Calculated properties

[DFT-LDA] Y3Ag2Al7 in C2/m, No. 12, Ni dopant on an Al site (6-fold site), on 1 of 21 sublattice sites (remark: doubtful: it includes the strain energy of another functional's geometry): energy of substitution = 0.1 eV
[DFT (PBEsol)] InAl3N2As2 in P3m1: bulk modulus = 98 GPa
[r2SCAN meta-GGA] (11-20)-oriented Mg2Pb2SnS5 surface in R-3m, No. 166, 7.9 Å thick: E_vac − E_CBM = 3.2 eV
[r2SCAN meta-GGA] ZrSnS3Se in C2/m, No. 12, Sb dopant on a Sn site (next to 4 S and 2 Se), on 1 of 4 sublattice sites: unit cell dimension a = 12.85 Å, unit-cell parameter b = 7.519 Å, c = 7.407 Å, avg. dopant–NN distance (6 neighbors) = 2.658 Å, relative change in volume per atom = 0.621 %
[DFT (PBEsol)] Ti2RhNiSb2 in R3m, No. 160: ΔEf = -0.7 eV/atom
[rev-vdW-DF2] CdGeBr4 in C2/m: CBM effective mass = 0.44 m0
[r2SCAN meta-GGA] PtN2 in Pa-3, Nb substituting for Pt, 1 in 8: unit cell dimension a = 4.863 Å, avg. dopant–NN distance (6 neighbors) = 2.160 Å, relative change in volume per atom = 2.146 %
[r2SCAN meta-GGA] NaInTiF6 in P312, No. 149, neutral F interstitial, 27-atom supercell: computed maximum gap around the Fermi energy = 2.440 eV, computed E_gap (HOMO-LUMO) = 1.300 eV
[PBEsol+D3(BJ)] Ba3InSb2O9 in P-3m1, No. 164 (remark: doubtful: it includes the strain energy of another functional's geometry): ΔEf = -2.3 eV/atom
[DFT-LDA] U2N3 in P-3m1, (10-11) surface, 8.3 Å film: density of states N(E) averaged over approximately EF ± 0.2 eV = 1.664 states/eV per atom, spin polarisation of the electronic states near the Fermi level = 64.47 %, largest single-site spin moment (m_max) = 1.131 μB
[HSE06 hybrid DFT] (010)-oriented Mg2FeGa3 surface in Cmcm, No. 63, 8.5 Å thick: total magnetic moment per atom = 0.5 μB/atom
[DFT (PBEsol)] Ta3Mo in C2/m, No. 12: density of states N(E) averaged over approximately EF ± 0.2 eV = 0.981 states/eV per atom
[r2SCAN meta-GGA] (10-10)-oriented Mg3La3Ir2Au surface in P-62m, No. 189, 13.1 Å thick: density of states N(E) averaged over approximately EF ± 0.2 eV = 0.603 states/eV per atom
[r2SCAN+D3(BJ)] K2NaSbCl6 in R3, No. 146, neutral K vacancy (site 1 of 2), 30-atom supercell: computed maximum gap around the Fermi energy = 3.054 eV, computed E_gap (HOMO-LUMO) = 0.402 eV
[BEEF-vdW] La3Bi7, (010)-oriented film, about 13 Å thick, with antimony in place of the outermost bismuth: workfunction = 3.7 eV
[r2SCAN meta-GGA] (11-20)-oriented V2AlN surface in R-3m, No. 166, 4.3 Å thick: mean NN distance = 2.094 Å, slab thickness between the outermost nuclei = 2.934 Å, minimum nearest-neighbour distance = 1.869 Å